Compound  System  Method  Shortest O-Ir bond length between adsorbate and surface [Å]
EtCOOH adsorbed on bare Ir(111)  coverage 0.98 × 10¹⁴ cm⁻², molecular state  vdW-DF2  2.27